Computed values

Within r2SCAN on HSE06 geometries, a native N interstitial in β-trisilicon tetranitride [P63/m, #176] (charge 0, spin 1/2, about Cs symmetry, nucleus: N with 1 N at 1.31 Å and 2 Si at 1.70 to 1.75 Å, part of the defect, 1.31 Å from the atom with the most spin) is found to have a ∫(ρ↑ − ρ↓) dV over the atom's Voronoi cell of 0.377 electrons.